First-principles data

HfPd5 (Cmmm) was studied in DFT (LDA), where its density of states within about 0.2 eV of the Fermi level equals 0.453 states/eV per atom.